Simulation summary

crystal & symmetry & system & functional & remark & result & experiment \\
\hline
CFO$_{3}$RbSr & P-6m2 & - & AFQMC & - & cohesive energy (E$_{coh}$) 5.331 eV atom⁻¹ & - \\
chalcostibite CuS$_{2}$Sb & - & ε$_{biax}$ = -2.4% in the (001) plane & DFT-HSE06 & - & computed E$_{g}$ 1.8 eV & unstrained CuS2Sb (Pnma): band gap 1.5 eV \\
InZn$_{2}$ & I4/mmm & - & DFT-r2SCAN & doubtful & average band velocity magnitude at E$_{F}$ 15.48 10⁵ m/s & - \\
Br$_{2}$Cl$_{4}$Rb$_{2}$Ti & I4/mmm & - & PET-OMat-S+D3(BJ) (machine-learned potential) & - & Voigt–Reuss–Hill shear modulus 7.28 GPa; Young's modulus E in the Hill approximation 18.76 GPa; elastic modulus C$_{11}$ 26.02 GPa; elastic modulus C$_{12}$ 6.86 GPa; elastic modulus C$_{13}$ 11.90 GPa; elastic modulus C$_{33}$ 20.04 GPa & - \\